Calculated properties

SiO2(101) surface (α-cristobalite) bearing 4.9 OH/nm² as single silanols, reaction O-MoCl4* + H2O → O-MoCl3(OH)* + HCl (co-reactant's ligand exchange; following O-H* + MoCl5 → O-MoCl4* + HCl; the grafted Mo is bonded to one O of the surface), surface supercell of 1.63 nm²; transition-state theory on r2SCAN+rVV10 (remark: this method missed its lab check on barriers; a lower path may exist; the products lie above the transition state); log10 of the rate coefficient in s⁻¹ for crossing the barrier out of the adsorbed state at 400 °C: 5.8
atomic H adsorbed on Rh(111) precovered with 11.9 F per nm², 1.01 nm² cell; rev-vdW-DF2; minimum bond length from adsorbed-species hydrogen to surface rhodium: 1.77 angstrom